Simulation summary

Crystal & Space group & Theory & Heat of formation [eV per atom] \\
\hline
Zr2Nb2Ru & R3m & DFT-r2SCAN & -0.16 \\